Calculated properties

- Ru(0001) surface covered by a quarter monolayer of oxygen on hcp sites in a (2×2) pattern, reaction [C6H6N]* + MoCl5 → Cl* + [C6H6N]MoCl4* at a full inhibitor layer of aniline (bound by aniline → C6H6N* + ½ H2; 4.0 per nm²), 1.76 nm² cell: rev-vdW-DF2//r2SCAN+rVV10 (remark: not checked against measurements; an unconfirmed saddle) transition-state energy relative to the separated reactants 1.07 eV
- TiN(111) surface with a full O monolayer at bulk-continuation N sites, one in three O present as O-H, reaction O-H* + Mo(C6H6)2 → O-Mo(C6H6)(C6H6·H)*, 0.93 nm² cell: RPBE//r2SCAN+rVV10 (remark: r2SCAN+rVV10 missed its lab check on barriers; a lower path may exist; a structure isn't fully relaxed; the path was followed in a higher electronic state) transition-state energy relative to the separated reactants 2.51 eV
- wurtzite CoO(0001) with 5.7 bridging OH per nm² (a model of native cobalt oxide), reaction [C5H7O2]* + MoO2Cl2 → Cl* + [C5H7O2]MoO2Cl* at a full inhibitor layer of acetylacetone (enol) (bound by Hacac + OH* → C5H7O2* + H2O; 2.8 per nm²), less one molecule per cell,, 1.40 nm² cell: r2SCAN+rVV10 (remark: not checked against measurements) transition-state energy relative to the separated reactants -1.58 eV, final-state energy with products adsorbed, relative to reactants at infinite separation -2.13 eV
- bare Mo(110), reaction [C4H9S]* + Si(NCO)4 → NCO* + [C4H9S]Si(NCO)3 at a full inhibitor layer of butanethiol (bound by BuSH → C4H9S* + ½ H2; 5.9 per nm²), 1.54 nm² cell: rev-vdW-DF2//r2SCAN+rVV10 (remark: not checked against measurements; the top may be a constrained point on the way into the layer) transition-state energy relative to the separated reactants 2.38 eV